Calculated properties

a neutral Sb atom interacting with a neutral Au atom in vacuum (lowest electronic state found, spin-unrestricted) was studied in scalar-relativistic r2SCAN, where its S² expectation value at an internuclear distance of 0.4 Å equals 2.01, its S² expectation value at an internuclear distance of 0.45 Å equals 0.00, its S² expectation value at an internuclear distance of 0.5 Å equals 0.00, its S² expectation value at an internuclear distance of 0.6 Å equals 2.03, its S² expectation value at an internuclear distance of 0.7 Å equals 0.00 and its S² expectation value at an internuclear distance of 0.8 Å equals 0.00.
an isolated Ru adatom at the B-type step (triangular microfacet) on Rh(111) was studied in RPBE (remark: the adatom is metastable, as it's lower once it enters or rearranges the surface; functionals disagree on its spin), where its energy change on moving from the terrace to the foot of the step equals -0.823 eV.
An O atom (neighbours Ga at 1.91 Å (which has 4 O), Zn at 1.96 Å (3 O), Zn at 2.07 Å (4 O), Zn at 2.14 Å (4 O); 3.06 Å from the defect) at an O vacancy holding one H (charge -1; as H on metal; the missing O was bonded to 1 Ga and 3 Zn; nearest metals Ga at 1.5 Å, Zn at 1.7 Å, Zn at 1.8 Å, Zn at 2.0 Å and Ga at 3.3 Å) in gallium zinc oxide (amorphous, 1 Ga per 1 Zn) was studied in LAK ΔSCF on r2SCAN geometries (remark: not checked against measurements; a learned potential made the glass; metals trap two of the electrons, and in HSE06 such forms are almost never as stable as charge +1; without the cell's charged background, about 0.2 eV higher per unit of positive charge), where its oxygen 1s core-level binding energy minus its mean value in the film without defects equals 0.35 eV.
a (Sc_Al)₂ complex at the 180° domain wall lying in the (10-10) plane of wurtzite AlN (the zigzag inversion boundary IDB*, charge 0, defect at (0.333, 0.667, 0) and (0.333, -0.333, 0) of the non-polar parent's cell, one defect per 93 Å² of wall) was studied in r2SCAN on r2SCAN+rVV10 geometries (remark: not checked against measurements), where its binding energy of the defect to the domain wall, positive for attraction equals 0.088 eV and its absolute value of the defect energy difference between the two domains equals 0.000 eV.
Within r2SCAN molecular dynamics, a struck Si lattice atom in Si (Fd-3m, no. 227) (bonded to 4 Si, 144-atom cell at 0 K, kicked along [0.69 1 -0.38], 54° from pointing at a bonded neighbour, on a line that passes 1.2 Å from the Si atom 4.3 Å ahead, one trajectory after a recoil of 11.9 eV) is found to have a time of maximum E_pot of 100.4 fs, a distance of the primary knock-on atom (PKA) from its initial position when the potential energy is highest of 3.83 Å and a closest approach between any two silicon atoms in the cell of 2.02 Å.
A C atom (in CH3AlCl; bonded to 3 H and Al) of reacted AlMe2Cl (split into CH3AlCl (on Mo and O) and CH3 (on Mo)) on Mo(110)-(2×1)-O (θ = 1/2, 3-fold hollow sites) (coverage 0.89 per nm²) was studied in r2SCAN on r2SCAN+rVV10 geometries (remark: other products may be lower; the hole is probably overscreened in this small cell), where its Bader charge on C in the core-hole state, including the charge of the hole equals -1.36 e and its extra electrons in the adsorbate's Bader volumes with the core hole relative to the ground state (overestimate of charge transfer) equals 0.31.
a neutral K atom interacting with a neutral Kr atom in vacuum (lowest electronic state found) was studied in scalar-relativistic r2SCAN, where its energy of the next electron configuration found above the lowest at 0.45 Å separation equals 0.88 eV, its energy of the next electron configuration found above the lowest at 0.6 Å separation equals 0.22 eV, its energy of the next electron configuration found above the lowest at 0.9 Å separation equals 0.33 eV, its energy of the next electron configuration found above the lowest at 1 Å separation equals 0.89 eV, its energy of the next electron configuration found above the lowest at 1.1 Å separation equals 0.39 eV and its energy of the next electron configuration found above the lowest at 1.2 Å separation equals 0.24 eV.
Within r2SCAN with a full core hole, an O atom (of a hydroxyl; neighbours Ga at 1.87 Å (which has 4 O), Zn at 2.00 Å (4 O); H at 0.989 Å; 0.99 Å from the defect) at interstitial H (charge +1; as a hydroxyl; nearest metals Ga at 2.3 Å, Zn at 2.4 Å, Zn at 2.5 Å, Ga at 2.6 Å and Zn at 3.2 Å) in non-crystalline InGaZnO4 formed by cooling at 3 kelvin per picosecond (1 eV broadening, energy scale calibrated to ZnO's measured peak) (remark: not checked against measurements; a learned potential made the glass) is found to have a σ_peak (O K-edge absorption, 1st of 3 peaks) of 1.17 Mb, an O K-edge XANES peak height (absolute cross section, 2nd of 3 peaks) of 1.21 Mb and an O K-edge NEXAFS cross section at the 3rd of 3 maxima of 0.42 Mb.
interstitial H in amorphous In-Zn oxide (In:Zn = 1:1) (162-atom sample no. 1) was studied in HISS + transition-state theory with r2SCAN prefactors (remark: a learned potential made the glass; the activation energy is too high, to judge by measurements), where its Arrhenius activation energy of the defect diffusivity (q = +1, 100–400 °C) equals 1.20 eV and its log D0 (base 10, D0 in cm²/s) from the Arrhenius relation D = D0 exp(-Ea/kT), q = +1, 100 to 400 °C equals -1.1.
Within PBEsol, Ru (P6_3/mmc, no. 194) (in biaxial tension in (10-10), equal strains in the plane, free along its normal) (remark: past the first instability in r2SCAN) is found to have a true stress averaged over the two in-plane directions at ε_biax = 6% of 32.5 GPa, a true stress averaged over the two in-plane directions at ε_biax = 8% of 38.8 GPa, a true stress averaged over the two in-plane directions at ε_biax = 10% of 43.2 GPa, a true stress averaged over the two in-plane directions at ε_biax = 12% of 45.9 GPa, a true stress averaged over the two in-plane directions at ε_biax = 13.1% of 46.3 GPa and a true stress averaged over the two in-plane directions at ε_biax = 14% of 46.2 GPa.
Within r2SCAN+rVV10//rev-vdW-DF2, H adlayer on the mixed Si/Ti-terminated Ti5Si3(0001) surface (1.44 nm² cell) (remark: not checked against measurements; run without spin, with rev-vdW-DF2's change with spin added) is found to have an average formation energy per adsorbed species at 2.1 per square nanometre, relative to H2 in the gas phase of -1.48 eV, an average formation energy per adsorbed species at 4.2 per square nanometre, relative to H2 in the gas phase of -1.04 eV, an average formation energy per adsorbed species at 14.6 per square nanometre, relative to H2 in the gas phase of -0.53 eV and an average formation energy per adsorbed species at 23.6 per square nanometre, relative to H2 in the gas phase of -0.27 eV.
the aqueous conversion of [Zn(CH2N5)(H2O)5]⁺ (octahedral, singlet, ligand bound by 1 ring N) to [Zn(CH2N5)(H2O)4]⁺ (trigonal bipyramidal, singlet, ligand bound by 1 ring N) (balanced by liquid water; ligand, in any protonation state: 5-aminotetrazolate) was studied in r2SCAN-D4/SMD//B3LYP-D4 with no outer waters (remark: not checked against measurements), where its ΔG°(25 °C) equals 9.2 kJ/mol.
Within r2SCAN+rVV10, Sc,Nb-codoped polar orthorhombic Hf0.5Zr0.5O2 (Pca2₁) with 12.5% Sc and 12.5% Nb on the cation sites (stress-free, one quasi-random Hf12Zr12Sc4Nb4O64 cell, lowest unconstrained path found for polarization reversal in 32 formula units) is found to have a cell volume per cation at the saddle point of 33.30 Å3 and a theoretical bandgap (at the transition state) of 3.6 eV.
Within r2SCAN ΔSCF on HSE06 geometries, an O atom (bonded to 2 Ge at 1.75 to 1.76 Å with an angle of 131°; 5.4 Å into the amorphous GeO2 from the interface) in a stack of nitrided GeO2 on Ge(001) (remark: atoms' shifts narrowly missed their lab check; one small model of the interface) is found to have an EB − ⟨EB⟩ for O 1s (average taken inside the amorphous GeO2) of 0.23 eV.
The reaction 1/2 F2(g) → F(surface) on F/NiAl(110) with 26.0 F atoms nm⁻² adsorbed on the originally clean surface (0.92 nm² cell) was studied in r2SCAN+rVV10 (remark: this method missed its lab check; a rebuilt layer, which a real surface needn't reach), where its integral reaction energy at this coverage, averaged from zero coverage equals -4.50 eV and its average reaction energy from 17.3 per nm² to this coverage equals -4.57 eV.
Within optB88-vdW//rev-vdW-DF2, cyclo[CCCHCHCH] adsorbed on Mo/Si-terminated tetragonal MoSi2(110) (remark: the same calculation in rev-vdW-DF2 missed its lab check) is found to have a formation energy relative to CH4(g) and H2(g) of 4.77 eV.